Simulation summary

1. monoclinic CsEuTaS<sub>4</sub> (space group P2<sub>1</sub>/m, No. 11): r²SCAN+rVV10 minimum Ta–S interatomic distance 2.26 Å, minimum Eu–S interatomic distance 2.95 Å, minimum Cs–S interatomic distance 3.45 Å
2. tetragonal Co<sub>4</sub>ZnAl<sub>5</sub> (space group P4/mmm, No. 123): r2SCAN minimum Co–Al interatomic distance 2.41 Å, minimum Zn–Al interatomic distance 2.68 Å
3. antiperovskite Ce<sub>3</sub>InC: r2SCAN minimum Ce–C interatomic distance 2.52 Å, minimum Ce–In interatomic distance 3.57 Å
4. rhombohedral Rb<sub>3</sub>La<sub>3</sub>PuS<sub>8</sub> (space group R-3m, No. 166): r²SCAN+rVV10 minimum Pu–S interatomic distance 2.72 Å, minimum La–S interatomic distance 2.89 Å, minimum Rb–S interatomic distance 3.35 Å
5. orthorhombic Zr<sub>5</sub>Pt (space group Cmmm, No. 65): r2SCAN minimum Zr–Pt interatomic distance 2.86 Å, first-neighbor distance r(Zr–Zr) 3.02 Å
6. tetragonal ScIr<sub>2</sub>SiB (space group I4mm, No. 107): r2SCAN minimum Si–B interatomic distance 2.12 Å, minimum Ir–B interatomic distance 2.21 Å, minimum Sc–Ir interatomic distance 2.91 Å
7. monoclinic Mg<sub>3</sub>Pd<sub>7</sub>P<sub>4</sub> (space group C2/m, No. 12): r2SCAN minimum Pd–P interatomic distance 2.31 Å, minimum Mg–Pd interatomic distance 2.81 Å, minimum Mg–P interatomic distance 2.82 Å
8. tetragonal Heusler Rh<sub>2</sub>FeSb: r2SCAN minimum Rh–Fe interatomic distance 2.72 Å, minimum Rh–Sb interatomic distance 2.72 Å
9. ZrMnCo2Ir2Al2 (space group P-4m2): r2SCAN minimum Co–Al interatomic distance 2.56 Å, minimum Mn–Co interatomic distance 2.56 Å, minimum Ir–Al interatomic distance 2.58 Å, minimum Mn–Ir interatomic distance 2.58 Å, minimum Zr–Ir interatomic distance 2.67 Å
10. orthorhombic La<sub>2</sub>Te<sub>2</sub>S (space group Cmc2<sub>1</sub>, No. 36): r²SCAN+rVV10 minimum La–S interatomic distance 2.78 Å, minimum La–Te interatomic distance 3.19 Å
11. Sr4CrRuO8 (space group Cmmm, orthorhombic): r²SCAN+U minimum Ru–O interatomic distance 1.92 Å, minimum Cr–O interatomic distance 1.93 Å, minimum Sr–O interatomic distance 2.44 Å
12. ScRh3Si7 (space group R-3c): r2SCAN minimum Rh–Si interatomic distance 2.42 Å, minimum Sc–Rh interatomic distance 3.03 Å